Computed values

At the HSE06, on the structure from r2SCAN, of the electrons alone, at long wavelengths level, Na3Sc(BO3)2 (space group P-3) shows a refractive index in HSE06 of 1.624 and a birefringence in HSE06 of 0.107.
At the r²SCAN level, orthorhombic perovskite NaO3U shows a net magnetic moment of 0.0 μB/atom.
According to r²SCAN, Ba2Pt2Si (barium platinum silicide) (space group Immm) has a formation energy of -0.8 eV/atom.
According to G0W0@r2SCAN (with r2SCAN's spin-orbit coupling added), AsGaO8P2 (space group C2) has a calculated least direct gap by G0W0 with spin-orbit coupling of 6.99 eV and a calculated excess of the least direct gap over the band gap by G0W0 with spin-orbit coupling of 0.07 eV.
At the r²SCAN level, intermetallic ScNi2Cu2 (space group I4/mmm) shows a calculated band gap of 0.0 eV.
At the r²SCAN level, NaO3Sb (space group P2/m) shows a net magnetic moment of 0.0 μB/atom.
At the r2SCAN+rVV10 level, SnBr2 (space group Pnma) shows a volume of 35 Å³/atom.
According to r2SCAN+rVV10, NaWO3(OH)·H2O (space group P21) has a net magnetic moment of 0.0 μB/atom.